Simulation summary

When a free-standing (112) film of 8 cation layers cut from tetragonal (P42/nmc) Hf0.5Zr0.5O2 (indexed on a 3.6 × 3.6 × 5.2 Å cell, Hf and Zr in alternate planes, with 1 HCl taken up on each face per 37 Å² cell) is calculated with r2SCAN+rVV10 (remark: not checked against measurements; it may have no barrier to the lower form; sensitive to the arrangement of H; only metastable), the spacing between cation layers 1 and 2 (counted from the face with the higher vacuum level) is 1.669 Å, the spacing between cation layers 2 and 3 (counted from the face with the higher vacuum level) is 1.890 Å, the spacing between cation layers 3 and 4 (counted from the face with the higher vacuum level) is 1.812 Å, the spacing between cation layers 4 and 5 (counted from the face with the higher vacuum level) is 1.804 Å, the spacing between cation layers 5 and 6 (counted from the face with the higher vacuum level) is 1.817 Å and the spacing between cation layers 6 and 7 (counted from the face with the higher vacuum level) is 1.852 Å.